First-principles data

With learned potential, on a structure that it relaxed and DFT didn't, we obtain for the (100) surface of AlTi7N8 (Fm-3m) an E<sub>ads</sub> of N<sub>2</sub> (MLIP energy and geometry, no DFT relaxation) of -0.33 eV, an E<sub>ads</sub> of H<sub>2</sub>O (MLIP energy and geometry, no DFT relaxation) of -0.74 eV and a ΔΔE_ads(N<sub>2</sub> − H<sub>2</sub>O) (relaxed and evaluated with the same ML potential, not DFT-relaxed) of 0.42 eV.